Computed values

* Sr(SH)2 (space group P-3m1): r2SCAN+rVV10 splitting of the top two valence bands 0.00 eV
* YSb3Te6 (space group P2_1/m): r2SCAN+rVV10 splitting of the top two valence bands 0.23 eV